First-principles data

| Compound | Case | Method | Remark | E_seg relative to a substitutional site in bulk Cu (negative if bound) [eV] |
|---|---|---|---|---|
| Ta impurity at the fcc-Cu Σ13(320)[001] STGB | Cu substitutional site, 1.3 Å off the boundary plane, 1 solute/0.69 nm² | r²SCAN | this method missed its lab check | -0.19 |